[r2SCAN on r2SCAN+rVV10 geometries] clean (100) surface of TiN, N atom (in C2H6N; bonded to 2 C, and to Ti of the surface) of reacted Sn(NMe2)4 (split into C6H18N3Sn (on Ti) and C2H6N (on Ti)), coverage 0.86 per nm² (remark: other products may be lower): ground-state partial charge on N from Bader analysis = -1.23 e, QTAIM charge of N in the presence of the core hole, including the hole's charge = -1.19 e, gain in QTAIM electron population of the adsorbate due to the core hole (exaggerates the charge transfer) = 0.54
[LAK on r2SCAN geometries] amorphous In-Zn oxide (In:Zn = 1:2), Zn atom (bonded to 4 O; 2.65 Å from the defect) at interstitial H (charge -1; as H on metal; nearest metals Zn at 1.6 Å, In at 1.9 Å, Zn at 2.7 Å, Zn at 2.8 Å and Zn at 2.8 Å) (remark: such values missed their lab check; a learned potential made the glass; the structure isn't a minimum in HSE06; usually not the lowest form at this charge): C_Q (e²qQ/h) of ⁶⁷Zn = 17.0 MHz
[r2SCAN-D4//ωB97X-D3(BJ)] electron-induced breakup of a free Si₂H₅Cl molecule into structurally rearranged SiH₂ClSiH₂⁺, a neutral hydrogen atom and 2 outgoing electrons, parent molecule: chlorodisilane (remark: not checked against measurements): thermochemical threshold Eth(0 K) = 10.94 eV
[DFT (r2SCAN)] amorphous indium zinc oxide with an atomic In:Zn ratio of 5:1, In atom (neighbours O at 2.06, 2.09, 2.13, 2.16 and 2.35 Å; nearest metal In at 3.24 Å; 2.16 Å from the defect) at an O vacancy (charge +1; the missing O was bonded to 3 In; nearest metals In at 1.8 Å, In at 2.0 Å, In at 2.2 Å, In at 3.6 Å and In at 3.6 Å) (remark: a learned potential made the glass; this form is never the stable one in HSE06): Ns↑ − Ns↓ in the atom's PAW sphere = -0.001 electrons, p-orbital spin population in the atom's PAW sphere = 0.007 electrons, on-site d spin population (PAW sphere) = 0.010 electrons
[r2SCAN+rVV10] free-standing (1̄01) slab of monoclinic (P21/c) HfO₂ with 8 cation layers, with 1 HF taken up on each face per 35 Å² cell (remark: not checked against measurements): surface energy per unit area (mean of both faces, relative to the crystal and free HF at 0 K) = 0.6 J m⁻², E_rel w.r.t. monoclinic P21/c bulk and HF(g) at 0 K = 172.1 meV per cation, E_ads per HF on the clean slab (negative if exothermic) = -2.630 eV
[RPBE//rev-vdW-DF2] step in which adsorbed CHCCHCHCC and adsorbed O react to give adsorbed CCCHCHCC and adsorbed OH on Mo(110): transition-state energy relative to the separately adsorbed reactants = 1.92 eV
[ωB97M(2)//PBE0-D3(BJ)] gas-phase reaction Al(N(CH3)2)2(CH3O) → Al(N(CH3)2)(CH3N)(CH3O) + CH3 (remark: not checked against measurements): enthalpy of reaction at 298 K = 370.1 kJ/mol
[ωB97M-V//ωB97X-D3(BJ)] gas-phase dissociation BMe(NMe2)⁺ → BMe⁺ + NMe2 (remark: not checked against measurements): dissociation energy D_0 = 7.28 eV
[DFT (PBEsol)] W (space group Im3̄m), N in an interstitial site at the mixed dislocation with b = (1/2)⟨111⟩ and a 71° angle between line and Burgers vector, Burgers vector 1/2⟨111⟩, line along ⟨111⟩, glide plane (110), one defect per 8.2 Å of line: distance between N and its closest neighboring atom at the core = 2.04 Å, Löwdin atomic charge of N at the dislocation core = -0.64 e, distance of the lowest-energy site from the dislocation core centre = 2.5 Å, excess Voronoi volume of its most stable site in the clean dislocation core = 10.2 %
[r2SCAN ΔSCF on r2SCAN+rVV10 geometries] clean C54-TiSi₂(001) slab, O atom (bonded to C, and to Si and Ti of the surface) of intact adsorbed acetone, coverage 0.64 per nm² (remark: its lab check passed, but had no case like this; the thin slab distorts; the surface is metastable, as it has a lower form): O 1s binding energy (referenced to the Fermi level, calibrated to one measured line) = 531.75 eV
[ωB97M-V//ωB97X-D3(BJ)] the gas-phase dissociation GeClBr3⁺ → GeBr3 + Cl⁺ (remark: not checked against measurements): dissociation energy D_0 = 6.24 eV
[PBEsol ΔSCF on r2SCAN+rVV10 geometries] OH-terminated α-cristobalite SiO₂(101) bearing 4.9 single Si–OH groups per square nanometer, C atom (in C3H9Al; bonded to 3 H and Al; C-Al 2.03 Å) of the adsorbed product of the step O-SiMe3* + Al2Me6 → O-Al2Me5* + SiMe4 (earlier: SiMe3(NMe2) binds at O-H and loses NMe2 as HNMe2), coverage 0.61 per nm² (remark: not checked against measurements; the product may have lower forms): core-level C 1s binding-energy shift (relative to C bonded to 3 H and Al in gaseous Al2Me6) = 0.40 eV
[HSE06 on r2SCAN geometries] amorphous In-Ga-Zn oxide (In:Ga:Zn = 3:1:1), O atom (bonded to 2 In and 1 Zn; to 2 In, 1 Ga and 1 Zn without the defect; 2.18 Å from the defect) at an O vacancy holding one H (charge +1; as H on metal; the missing O was bonded to 2 In, 1 Ga and 1 Zn; nearest metals Ga at 1.9 Å, In at 2.4 Å, In at 2.5 Å, Zn at 2.6 Å and In at 3.4 Å) (remark: such values missed their lab check; a learned potential made the glass): nuclear quadrupole coupling constant C_Q of ¹⁷O = 4.43 MHz
[hybrid DFT (HSE06)] ZnO, Mn_Zn, charge +1, spin 2, about Cs symmetry, nucleus: O with 1 Mn at 1.90 Å and 3 Zn at 2.02 to 2.07 Å, 1.9 Å from the atom with the most spin: isotropic hyperfine parameter a for ¹⁷O = -5.87 MHz, electron–nuclear dipolar coupling constant T for ¹⁷O (A∥ = A_iso + 2T) = 2.66 MHz, oxygen-17 quadrupole coupling constant (QCC) = -2.05 MHz, asymmetry parameter η = 0.18, N↑ − N↓ in the atom's Voronoi cell = 0.042 electrons, Ns↑ − Ns↓ in the atom's PAW sphere = 0.002 electrons
[r2SCAN+rVV10] polar Pca2₁ Hf₀.₅Zr₀.₅O₂ containing Ga on 12.5% of cation sites together with compensating O-site vacancies on 3.12% of O sites, (001) film at +2% biaxial strain, one quasi-random Hf14Zr14Ga4O62 cell (remark: the polar phase is strongly distorted): density = 7.642 g/cc, effective frequency of the polar phonons = 271 cm⁻¹
[DFT (r2SCAN)] amorphous InGaZnO4 (cooled at 270 K/ps), O atom (bonded to 2 In and 1 Zn; 3.81 Å from the defect) at interstitial H (charge +1; as a hydroxyl; nearest metals In at 2.4 Å, In at 2.6 Å, Zn at 2.8 Å, Zn at 2.8 Å and Ga at 2.8 Å) (remark: such values missed their lab check; a learned potential made the glass): nuclear quadrupole coupling constant C_Q of ¹⁷O = 5.62 MHz, electric field gradient asymmetry parameter = 0.64
[B2GP-PLYP-D3(BJ)//ωB97X-D3(BJ)] gas-phase dissociative ionization e⁻ + SnMe2(OH)2 → SnMe(OH)2⁺ + CH3 + 2 e⁻ (remark: not checked against measurements): thermochemical threshold Eth(0 K) = 10.03 eV
[DFT (r2SCAN)] Rh (space group Fm3̄m), interstitial Ar diffusion, at the highest saddle for diffusion in three dimensions, Ar next to 7 Rh: Bader charge on Ar = -0.19 e, V_Bader(Ar) = 11.1 Å3
[HSE06 on r2SCAN+rVV10 geometries] a free-standing (100) film of 8 cation layers cut from rutile (P42/mnm) TiO2, bare (remark: not checked against measurements; the k-mesh can miss a band edge): χ (bulk CBM, two-surface average) = 5.08 eV
[HSE06 ΔSCF on r2SCAN geometries] bixbyite In₂O₃, v_O-v_O complex, charge +2, atom: O with 4 In at 2.14 to 2.24 Å, 2.7 Å from the defect (remark: such values missed their lab check): ΔEB(O 1s) relative to the perfect crystal = 0.94 eV
[ωB97M-V/SMD//B3LYP-D4] first intermediate in the aqueous oxidation of the Si-Si bond of Si(OSiH3)(SiH3)2-SiH3 (a cluster model of silicon under its native oxide) by HO2⁻, 3 further explicit waters, etchant at 1 mol/L, multistep oxidation; at this point: with the bond whole: Wiberg bond order (WBO) of the silicon–silicon bond to the leaving group = 0.93, IAO partial charge of the central Si = 0.42 e, net atomic charge of the leaving Si from IAO population analysis = 0.52 e
[r2SCAN+rVV10//rev-vdW-DF2] the reaction cyclo[CCHCH(O)CHCH]* → cyclo[CCCH(O)CHCH]* + H* on Ir(211) (remark: not checked against measurements): reaction energy relative to isolated adsorbed species, without coadsorbate interactions = -0.47 eV
[PBEsol on r2SCAN+rVV10 geometries] ferroelectric t-PbTiO₃(001) (P4mm) between (001)-oriented platinum plates with no voltage across them, 9 cation planes thick, ending in TiO2, fcc Pt strained to fit the film, abrupt single-domain model (remark: not checked against measurements; the film is so thin that its interfaces distort its middle; a band edge is near the Fermi level in r2SCAN+rVV10, so carriers may spill into the film): out-of-plane internal field E_int in the film (positive if parallel to the polarization) = -3.7 MV/cm
[RPBE//rev-vdW-DF2] CH₃C(CH₂)N* → CH₂C(CH₂)N* + H* on Ni/Si-terminated NiSi(111) (remark: not checked against measurements; the surface itself rearranges): reaction energy relative to isolated adsorbed species, without coadsorbate interactions = -0.22 eV